Calculated properties

formula & method & remark & result \\
\hline
Fm-3m Au(100) on C2/m SrBi2O4(100) & r2SCAN+rVV10 & this method failed a lab check: work of separation & ideal work of separation 0.668 J m⁻² \\
P-4m2 AlInAs2(112) [zincblende (110)] on C2/c Al2Ge2O7(110) & r2SCAN+rVV10 & - & ideal work of separation 1.13 J m⁻²; smallest cross-interface atomic separation 1.74 Å; interfacial dipole energy -0.00833 eV \\
P21/m Bi2In4S9(001) on Fm-3m CeO2(110) & r2SCAN+rVV10 & - & ideal work of separation 1.16 J m⁻²; smallest cross-interface atomic separation 2.30 Å; interfacial dipole energy 1.89 eV \\
KGa₃(112) (I-4m2)/Sr₂TiO₄(001) (I4/mmm) & r2SCAN+rVV10 & - & ideal work of separation 0.608 J m⁻²; smallest cross-interface atomic separation 1.85 Å; interfacial dipole energy 1.82 eV \\